| formula | symmetry | functional | mean distance from the Ti site to its 8 nearest neighbours [Å] |
|---|---|---|---|
| Br4ClITi2 | Pm, monoclinic | r2SCAN+D3(BJ) | 2.677 |
| MoNb2Ti | C2/m, monoclinic | r²SCAN | 2.806 |